Calculated properties

With B3LYP, we obtain for I-AuBr [I41/amd] (+3.6% shear strain between [001] and [100]) a theoretical E_g (direct) of 3.023 eV. With WC, we obtain for Hf2N2O [Cc] a theoretical E_g (direct) of 2.330 eV. Calculations on 6H-CSi ((11-20)-plane biaxial strain: -1.2%) with PBE0@PBE yield a theoretical E_g (direct) of 4.821 eV. In the lab, unstrained CSi (3C, F-43m) shows a smallest direct gap of 6.0 eV (298 K). With GW (G₀W₀@PBE), we obtain for hexagonal GaS [P-6m2] (fixed GaSe cell) a theoretical E_g (direct) of 1.759 eV. When unstrained GaS (hexagonal layered, P63/mmc) is measured, the smallest direct gap is 3.1 eV.